Calculated properties

Compound, Space group, Functional, Modulus of elasticity in shear [GPa], Tensile modulus [GPa]
V2AlB6, R-3m, DFT (r2SCAN), 208, 483